| Crystal | Space group | Method | Volume per atom [Å³/atom] |
|---|---|---|---|
| ReAlSi | I4mm | r²SCAN+rVV10 | 13.4 |